Calculated properties

conversion of adsorbed HCOOH to adsorbed COOH plus adsorbed hydrogen on Ru(0001) covered beforehand by 1.3 hfac per nm², 1.59 nm² cell, hfac: hexafluoroacetylacetonate by harmonic transition-state theory on RPBE//rev-vdW-DF2 (remark: an adsorbed state may be short-lived) => log10 of the rate constant of the forward reaction in s⁻¹ at 200 °C 7.0, log10 of the rate constant of the forward reaction in s⁻¹ at 300 °C 8.0, log10 of the rate constant of the forward reaction in s⁻¹ at 400 °C 8.7
reaction Rh(Me-amd)(CO)2* + O* → Rh(CO)2* + CH3NC(CH3)(O)NCH3* on Rh(111) precovered with 10.2 O per nm², 1.57 nm² cell, Me-amd: N,N'-dimethylacetamidinate by harmonic transition-state theory on r2SCAN+rVV10//rev-vdW-DF2 (remark: the same calculation in rev-vdW-DF2 missed its lab check on clean surfaces' barriers; the barrier may be too high, as the path starts above the reactants' lowest state; DFT didn't follow the whole path; the slab's lower magnetic state isn't used; may be too fast, as any rise to the separated fragments isn't counted) => log10 of the forward rate constant in site⁻¹ s⁻¹ at 200 °C and unit coverages -40.7, log10 of the forward rate constant in site⁻¹ s⁻¹ at 300 °C and unit coverages -31.3, log10 of the forward rate constant in site⁻¹ s⁻¹ at 400 °C and unit coverages -24.7
reaction Ir(EtCp)(chd)* → Ir(chd)* + (EtCp)* on Ir(111) precovered with 3.7 NH per nm², 1.61 nm² cell, chd: 1,3-cyclohexadiene by harmonic transition-state theory on rev-vdW-DF2 (remark: this method missed its lab check on clean surfaces' barriers; the layer has a lower arrangement that the search missed; the search may have missed a lower arrangement of the layer; DFT didn't follow the whole path; the saddle is mainly another motion than the bond's breaking; may be too fast, as any rise to the separated fragments isn't counted) => log10 of the rate constant of the forward reaction in s⁻¹ at 200 °C 1.5, log10 of the rate constant of the forward reaction in s⁻¹ at 300 °C 3.3, log10 of the rate constant of the forward reaction in s⁻¹ at 400 °C 4.6